Compound	Symmetry	System	Functional	Ionization energy [eV]
Al2Si2O7	C2/m	(110) surface	r2SCAN meta-GGA	8.22